{"compound": "defect complex of C_O and H near the interface of amorphous HfO2 on amorphous In3GaZn2O8", "system": "at a depth of 6.4 Å in amorphous In3GaZn2O8 from interface 2", "method": "HISS", "remark": "one site in one model; one charge is only metastable; the passivant doesn't stay bonded at the defect; includes a wider rearrangement of the stack; the same calculation in HSE06 missed its lab check", "(+7/+6) charge transition level above the VBM of amorphous In3GaZn2O8 [eV]": 4.42, "(+5/+4) charge transition level above the VBM of amorphous In3GaZn2O8 [eV]": 4.92}
{"compound": "one Cd atom on free-standing monolayer 1H-MoSe2 with one Se vacancy in the upper face", "method": "r²SCAN+rVV10", "remark": "not checked against measurements", "energy barrier for penetration through the sheet from above, measured from the landing site [eV]": 4.89, "penetration barrier from below, relative to the landing site [eV]": 4.13}